Simulation summary

According to hybrid DFT (HSE06), the (1 0 0) surface of ordered ZnS0.25Te0.75 (space group I-42m, no. 121) (5.9 Å thick layer) has a surface energy of 0.3 J/m².